Simulation summary

formula  symmetry  case  method  result
SnGeSi4  I-4m2  +3.6% shear strain between [110] and [001]  GFN1-xTB (tight binding)  energy relative to the unstrained cell 3.585 meV/atom; shear stress 1.354 GPa
tetragonal NbLa2AsO8  I-4m2, No. 119  -1% biaxial strain parallel to (100)  DFT (r2SCAN)  energy relative to the unstrained cell 2.795 meV/atom; mean in-plane stress, positive in tension -2.891 GPa
L12 SnPd3  -  -1.5% biaxial strain parallel to (111)  DFT (PBEsol)  energy relative to the unstrained cell 7.205 meV/atom; mean in-plane stress, positive in tension -5.130 GPa
trigonal CaSn2 intermetallic  P-3m1, No. 164  uniaxial strain ε = +3% along [11-20]  DFT (r2SCAN)  energy relative to the unstrained cell 3.435 meV/atom; uniaxial stress, positive in tension 1.322 GPa
tetragonal Cu2SrSiS4  I-42m, No. 121  +1.2% biaxial strain parallel to (001)  DFT (PBEsol)  energy relative to the unstrained cell 1.335 meV/atom; mean in-plane stress, positive in tension 0.962 GPa
tetragonal NiAu4Ag intermetallic  P4/mmm, No. 123  [100]–[001] shear strain: +3%  MACE-MPA-0 (machine-learned potential)  energy relative to the unstrained cell 1.922 meV/atom; shear stress 1.222 GPa
TiPd2  I4/mmm  +3% uniaxial strain along [100], other dimensions held  PET-OMAD-S (machine-learned potential)  energy relative to the unstrained cell 7.069 meV/atom; uniaxial stress, positive in tension 4.999 GPa
monoclinic Hg3ZnTe4 (mercury zinc telluride)  Pm, No. 6  uniaxial strain ε = -3.6% along [100]  PET-MAD-S 1.6+D3(BJ) (machine-learned potential)  energy relative to the unstrained cell 8.682 meV/atom; uniaxial stress, positive in tension -2.315 GPa